Computed values

According to DD-PBE0 + transition-state theory with r²SCAN prefactors, V_O in a-InGaZnO4 (mean over samples) (remark: a learned potential made the glass; not checked against measurements) has a log10 of the defect's diffusivity in cm²/s (at 100 °C, Fermi level at the conduction band minimum, with trapping at charge 0) of -25.0, a log10 of the defect's diffusivity in cm²/s (at 200 °C, Fermi level at the conduction band minimum, with trapping at charge 0) of -19.8, a log10 of the defect's diffusivity in cm²/s (at 300 °C, Fermi level at the conduction band minimum, with trapping at charge 0) of -16.5 and a log10 of the defect's diffusivity in cm²/s (at 400 °C, Fermi level at the conduction band minimum, with trapping at charge 0) of -14.1.